{"formula": "Pt2Mo-type VNi2", "sg": "Immm", "case": "(001) surface, 11.3 Å film", "xc": "PBEsol", "density of states N(E) averaged over approximately EF ± 0.2 eV [states/eV per atom]": 1.200}
{"formula": "rock salt HfN", "sg": "Fm-3m", "case": "(001) surface plane, 6.7 Å film", "xc": "r2SCAN", "density of states N(E) averaged over approximately EF ± 0.2 eV [states/eV per atom]": 0.286}
{"formula": "AgW3", "sg": "Cmmm", "case": "(010) surface plane, 8.8 Å film", "xc": "PW91", "density of states N(E) averaged over approximately EF ± 0.2 eV [states/eV per atom]": 0.832}
{"formula": "NiLaBN", "sg": "P4/nmm", "case": "(001) surface plane, 7.4 Å film", "xc": "PBEsol", "density of states N(E) averaged over approximately EF ± 0.2 eV [states/eV per atom]": 0.560}
{"formula": "Bi2Sn2Ni3", "sg": "C2/m", "case": "(110) surface plane, 3.9 Å film", "xc": "LDA", "density of states N(E) averaged over approximately EF ± 0.2 eV [states/eV per atom]": 0.707}
{"formula": "Pb2W", "sg": "P6222", "case": "(0001) surface plane, 10.2 Å film", "xc": "PBE", "density of states N(E) averaged over approximately EF ± 0.2 eV [states/eV per atom]": 0.905}
{"formula": "IrRuSi4", "sg": "R-3m", "case": "(11-20) surface plane, 7.7 Å film", "xc": "PBEsol", "density of states N(E) averaged over approximately EF ± 0.2 eV [states/eV per atom]": 0.482}
{"formula": "omega-phase Ti", "case": "(10-10) surface plane, 18.5 Å film", "xc": "PBEsol", "density of states N(E) averaged over approximately EF ± 0.2 eV [states/eV per atom]": 1.153}
{"formula": "fcc Cu", "case": "(001) surface plane, 8.9 Å film", "xc": "BLYP", "density of states N(E) averaged over approximately EF ± 0.2 eV [states/eV per atom]": 0.305}
{"formula": "Ni", "case": "(111)-oriented slab, about 12 Å thick, with Cu for the outermost Ni", "xc": "PBEsol", "density of states N(E) averaged over approximately EF ± 0.2 eV [states/eV per atom]": 1.317, "spin polarization near EF [%]": -69.44, "largest on-site spin moment [Bohr magnetons]": 0.671}
{"formula": "Ti4C3N", "sg": "R-3m", "case": "(11-20) surface plane, 6.0 Å film", "xc": "PBEsol", "density of states N(E) averaged over approximately EF ± 0.2 eV [states/eV per atom]": 0.461}
{"formula": "cubic PdSe2", "case": "(111) surface plane, 10.9 Å film", "xc": "PBEsol", "density of states N(E) averaged over approximately EF ± 0.2 eV [states/eV per atom]": 0.704}
{"formula": "ReNbSi4", "sg": "C2/m", "case": "(100) surface plane, 15.9 Å film", "xc": "PBE", "density of states N(E) averaged over approximately EF ± 0.2 eV [states/eV per atom]": 0.399}
{"formula": "ZrTe2", "sg": "P-3m1", "xc": "LDA", "density of states N(E) averaged over approximately EF ± 0.2 eV [states/eV per atom]": 0.345, "average Fermi velocity [10⁵ m/s]": 5.392}
{"formula": "CuGa2", "case": "(110)-oriented slab, about 10 Å thick, with In for the outermost Ga", "xc": "LDA", "density of states N(E) averaged over approximately EF ± 0.2 eV [states/eV per atom]": 0.317}
{"formula": "Ba2N", "sg": "R-3m", "case": "(10-11) surface plane, 10.1 Å film", "xc": "WC", "density of states N(E) averaged over approximately EF ± 0.2 eV [states/eV per atom]": 0.520}